Calculated properties

At the GLLB-SC level, K₂IrTlH₆ (potassium iridium thallium hydride) in Fm3̄m, no. 225 shows a calculated excess of the least direct gap over the band gap in GLLB-SC of 0.01 eV. According to GLLB-SC, Na₂Ca₅I₁₂ (sodium calcium iodide) in C2/m, no. 12 has a calculated excess of the least direct gap over the band gap in GLLB-SC of 0.01 eV. According to GLLB-SC, LiYCl₄ (lithium yttrium chloride) in I4₁/a, no. 88 has a calculated excess of the least direct gap over the band gap in GLLB-SC of 0.05 eV.